- reaction MoH2(EtCp)* → MoH2* + (EtCp)* on Mo(110): harmonic transition-state theory on RPBE//rev-vdW-DF2 (remark: a much lower path may exist; DFT didn't follow the whole path) log10 of the rate constant of the forward reaction in s⁻¹ at 200 °C -8.9, log10 of the rate constant of the forward reaction in s⁻¹ at 300 °C -5.1, log10 of the rate constant of the forward reaction in s⁻¹ at 400 °C -2.4, log10 kb (s⁻¹ per site, unit coverages) at 300 °C -1.2
- CH3F* dissociation to CH3* + F* on the CoAl(110) surface exposing both Al and Co: harmonic transition-state theory on rev-vdW-DF2 (remark: this method missed its lab check on barriers) log10 of the rate constant of the forward reaction in s⁻¹ at 200 °C 5.0, log10 of the rate constant of the forward reaction in s⁻¹ at 300 °C 6.5, log10 of the rate constant of the forward reaction in s⁻¹ at 400 °C 7.5, log10 kb (s⁻¹ per site, unit coverages) at 300 °C -6.6, log₁₀ of the surface reaction probability per collision from the gas phase at 300 °C -6.1
- loss of a single I ligand (Al(acac)I2* → Al(acac)I* + I*) on RhAl(110) with mixed Al/Rh termination, acac: acetylacetonate: harmonic transition-state theory on r²SCAN+rVV10//rev-vdW-DF2 (remark: the same calculation in rev-vdW-DF2 missed its lab check on barriers; an adsorbate has partly split; the barrier may be too low, as DFT didn't follow the whole path) log10 of the rate constant of the forward reaction in s⁻¹ at 200 °C 10.3, log10 of the rate constant of the forward reaction in s⁻¹ at 300 °C 10.6, log10 of the rate constant of the forward reaction in s⁻¹ at 400 °C 10.9
- TiBr3* → TiBr2* + Br* step on the Al-terminated γ-TiAl(110) slab: harmonic transition-state theory on rev-vdW-DF2 (remark: this method missed its lab check on barriers) log10 of the rate constant of the forward reaction in s⁻¹ at 200 °C 8.8, log10 of the rate constant of the forward reaction in s⁻¹ at 300 °C 9.4, log10 of the rate constant of the forward reaction in s⁻¹ at 400 °C 9.9, log10 kb (s⁻¹ per site, unit coverages) at 300 °C 11.3
- reaction Al(Me-amd)I* → Al(Me-amd)* + I* on Al-terminated θ-CuAl2(001), Me-amd: N,N'-dimethylacetamidinate: harmonic transition-state theory on optB88-vdW//rev-vdW-DF2 (remark: the same calculation in rev-vdW-DF2 missed its lab check on barriers) log10 of the rate constant of the forward reaction in s⁻¹ at 200 °C 7.5, log10 of the rate constant of the forward reaction in s⁻¹ at 300 °C 8.5, log10 of the rate constant of the forward reaction in s⁻¹ at 400 °C 9.2, log10 kb (s⁻¹ per site, unit coverages) at 300 °C 10.9
- CH3NCH* → CH3N* + CH* on the Si-terminated HfSi(210) surface (b < c < a): harmonic transition-state theory on rev-vdW-DF2 (remark: this method missed its lab check on barriers) log10 of the rate constant of the forward reaction in s⁻¹ at 200 °C 3.5, log10 of the rate constant of the forward reaction in s⁻¹ at 300 °C 5.2, log10 of the rate constant of the forward reaction in s⁻¹ at 400 °C 6.5, log10 kb (s⁻¹ per site, unit coverages) at 300 °C -3.9
- the reaction Al(iPr-amd)(CH3)* → Al(CH3)* + iPr-amd* on Cu(111), iPr-amd: N,N'-diisopropylacetamidinate: harmonic transition-state theory on RPBE//rev-vdW-DF2 (remark: the saddle has no imaginary mode on a rigid slab) log10 of the rate constant of the forward reaction in s⁻¹ at 200 °C -7.0, log10 of the rate constant of the forward reaction in s⁻¹ at 300 °C -3.7, log10 of the rate constant of the forward reaction in s⁻¹ at 400 °C -1.4, log10 kb (s⁻¹ per site, unit coverages) at 300 °C 7.4
- the reaction Rh(cod)* → Rh(cyclo[CH2CH2CHCHCH2CHCHCH])* + H* on Rh(111) precovered with 4.0 N per nm², 1.01 nm² cell, cod: 1,5-cyclooctadiene: harmonic transition-state theory on r²SCAN+rVV10//rev-vdW-DF2 (remark: the same calculation in rev-vdW-DF2 missed its lab check on clean surfaces' barriers; the barrier may be too low, as DFT didn't follow the whole path; the slab's lower magnetic state isn't used) log10 of the rate constant of the forward reaction in s⁻¹ at 200 °C 2.4, log10 of the rate constant of the forward reaction in s⁻¹ at 300 °C 4.3, log10 of the rate constant of the forward reaction in s⁻¹ at 400 °C 5.6, log10 kb (s⁻¹ per site, unit coverages) at 300 °C 7.8